Computed values

## weberite calcium pyroantimonate, N_O, 4e site at (0, 0.25, 0.85), most favorable growth conditions for the defect
r2SCAN with HSE06 band edges results
formation energy with Fermi level in mid gap: 3.27 eV

## IrSbP (P2₁/c, monoclinic), S_P
r2SCAN with HSE06 band edges results
remark: further charges may be stable
zero phonon line (hole capture at charge -1): 1.03 eV
relaxation energy (hole capture at charge -1): 0.29 eV
mean phonon energy (hole capture at charge -1): 23 meV
lower bound on the Huang Rhys factor (hole capture at charge -1): 12.7
classical barrier to nonradiative capture (hole capture at charge -1): 0.46 eV
emission peak if radiative (hole capture at charge -1): 0.73 eV

## CuEuO₂(101̄1) surface (R3̄m, rhombohedral), outermost layer a half-occupied layer of O, subsurface Cu and, on the other side, outermost layer a half-occupied layer of O, subsurface Eu
r2SCAN results
mean surface energy: 1.20 J/m²
mean tensile surface stress averaged over directions: 0.2 N/m

## Zr8N5 (P-4m2), (001) surface, ending in Zr over ZrN and, on the other side, ending in Zr over N
r2SCAN results
mean surface energy: 1.75 J/m²
mean tensile surface stress averaged over directions: 2.8 N/m

## tetragonal barium tungstate, F_O
r2SCAN with HSE06 band edges results
emission width at 300 K (hole capture at charge 0): 0.77 eV

## Ag2HgI4 (I-4), (110) surface, ending in half a plane of AgI2 over I
r2SCAN+rVV10 results
filled surface states above valence top: 0.20 eV
tensile surface stress averaged over directions: 0.1 N/m

## ErNaO₂ (C2/c, monoclinic), N_O, 8f position, fractional coordinates 0.23, 0.31, 0.71, synthesis conditions most favouring the defect
r2SCAN with HSE06 band edges results
formation energy with Fermi level in mid gap: 1.47 eV

## C₁₂H₈Hg₂I₄N₆(100) surface (P1̄, triclinic), outermost layer I, subsurface H, CH, CH, C, N and Hg, from the bulk band edges
r2SCAN+rVV10 results
ionization energy: 6.37 eV